Computed values

According to TASK, an O vacancy plus added NH near the interface between amorphous SiO₂ and the amorphous InGaZnO₄ beneath it (1.3 Å into the amorphous InGaZnO4 from interface 1) (remark: one site in one model; the glass itself may hold the carrier; the passivant doesn't stay bonded at the defect; the defect moves or rebonds away from this site; an unsure charge correction; the same calculation in HSE06 missed its lab check) has a +6/0 CTL referenced to the VBM of amorphous InGaZnO₄ of 0.36 eV.
According to HISS, an Al vacancy with added H near the interface of amorphous Al2O3 on amorphous InGaZnO4 (1.8 Å into the amorphous Al2O3 from interface 1) (remark: one site in one model; the passivant doesn't stay bonded at the defect; its depth differs with its charge; the same calculation in HSE06 missed its lab check) has a 0/-2 CTL referenced to the VBM of amorphous InGaZnO₄ of 1.82 eV.